crystal & space group & case & theory & average DOS within approximately ±0.4 eV of the Fermi level [states/eV per atom] \\
\hline
SnInO4 (tin indium oxide) & I-4m2 & Pb incorporated on the Sn sublattice, 1 out of 5 & r²SCAN & 1.048 \\
Ca2AgIn5 intermetallic & I4/mmm & - & r2SCAN+D3(BJ)-ATM & 0.432 \\
SnSTe & R3m & - & TM & 0.266 \\
V11Ru intermetallic & C2/m & Ta incorporated on the vanadium sublattice (site 3 of 5), 1 out of 22 & DFT-LDA & 1.313 \\
Zr4SnC2As & Amm2 & - & r²SCAN & 0.322 \\
TiNb3Si2 (titanium niobium silicide) & Fmm2 & - & HSE & 0.504 \\
Sr2Pd4ZnP3 (strontium palladium zinc phosphide) & P-4m2 & - & r²SCAN & 0.444 \\
Ta3W intermetallic & P4/mmm & - & optB88-vdW & 1.095 \\